Calculated properties

Compound	Space group	Functional	Bader charge on S [e]
LiIrS₂	P3m1	r2SCAN+rVV10	-0.73